| formula | symmetry | theory | result |
|---|---|---|---|
| FePd2Pt2 | I4/mmm | r²SCAN | Fermi-level DOS projected onto Fe 3d orbitals (per eV per Fe atom) 0.72; Fermi-level DOS projected onto Pd 4d orbitals (per eV per Pd atom) 0.93; Fermi-level DOS projected onto Pt 5d orbitals (per eV per Pt atom) 0.50 |
| LaZrAl4 | F-43m, cubic | r²SCAN | mean Bader effective charge QB of La 1.02 e; mean Bader effective charge QB of Zr 1.05 e; mean Bader effective charge QB of Al -0.52 e |
| Y2Rh3IrSi4 | P-4m2, tetragonal | r²SCAN | first-neighbor distance r(Rh–Si) 2.37 Å; first-neighbor distance r(Ir–Si) 2.41 Å; first-neighbor distance r(Y–Rh) 3.12 Å |
| Hf6NiGa2 | P-62m, hexagonal | r²SCAN | mean atomic volume 19.2 A^3/atom |
| C20H14Cl2N2 | P-1, triclinic | r²SCAN+rVV10 | C 2p PDOS per atom integrated over occupied states 2.8; VBM-referenced center of mass of the occupied C 2p partial DOS -4.65 eV; H 1s PDOS per atom integrated over occupied states 0.7; VBM-referenced center of mass of the occupied H 1s partial DOS -5.51 eV; N 2p PDOS per atom integrated over occupied states 3.4; VBM-referenced center of mass of the occupied N 2p partial DOS -4.22 eV |
| La6Bi5Se | C2/m, monoclinic | r²SCAN+rVV10 | elastic constant C44 47.4 GPa; elastic constant C55 47.5 GPa; elastic constant C66 33.5 GPa; elastic constant C15 -19.3 GPa; elastic constant C25 19.4 GPa; elastic constant C35 0.2 GPa |
| V3Fe2Ga2 | R-3m, rhombohedral | r²SCAN | first-neighbor distance r(V–Fe) 2.39 Å; first-neighbor distance r(Fe–Ga) 2.51 Å |
| La3In3Al | C2/m, monoclinic | r²SCAN | Fermi-level DOS projected onto La 5d orbitals (per eV per La atom) 0.73; Fermi-level DOS projected onto La 4f orbitals (per eV per La atom) 0.058; Fermi-level DOS projected onto In 5s orbitals (per eV per In atom) 0.019; Fermi-level DOS projected onto In 5p orbitals (per eV per In atom) 0.27; Fermi-level DOS projected onto Al 3p orbitals (per eV per Al atom) 0.14 |
| La2FeIr4P3 | P-4m2, tetragonal | r²SCAN | enthalpy of formation -0.99 eV atom⁻¹ |
| CaGe(PO4)2 | C2/m | r²SCAN | size of the Ge NMR quadrupolar coupling CQ 23.9 MHz; highest pure quadrupole resonance frequency of germanium 3.96 MHz; electric field gradient Vzz at P -3.31 ×10²¹ V/m²; P quadrupolar asymmetry parameter ηQ 0.04 |
| SrLa2O4 | Cmcm | r²SCAN | La 5d PDOS per atom integrated over occupied states 1.2; VBM-referenced center of mass of the occupied La 5d partial DOS -1.77 eV; La 4f PDOS per atom integrated over occupied states 0.2; VBM-referenced center of mass of the occupied La 4f partial DOS -0.92 eV; O 2p PDOS per atom integrated over occupied states 4.9; VBM-referenced center of mass of the occupied O 2p partial DOS -1.25 eV |
| C16H15N3O6 | P1, triclinic | r²SCAN+rVV10 | minimum C–C interatomic distance 1.37 Å |
| PbInCl3 | R-3, rhombohedral | r²SCAN+rVV10 shifted to the HSE06 gap | refractive index perpendicular to the c axis at 589 nm 2.23; refractive index n in the crystallographic c direction at λ = 589 nm 2.38 |
| Sr4N2IBr | R-3m, rhombohedral | r²SCAN + SOC | r2SCAN gap with SOC 2.22 eV |
| Cs4Rb3AgF8 | C2/m | r²SCAN shifted to the HSE06 gap | energy at which direct absorption first reaches 1 per micrometre 6.85 eV; theoretical absorption onset relative to the band gap 1.72 eV; energy at which direct absorption first reaches 10 per micrometre 7.33 eV; direct absorption coefficient at 589 nm 0.00 per μm; ideal solar cell efficiency for a 0.5 μm thick absorber with direct absorption only 0.0 % |
| Rb4LaU3Te8 | R-3m, rhombohedral | r²SCAN+rVV10 | magnetic moment 0.56 μ_B/atom |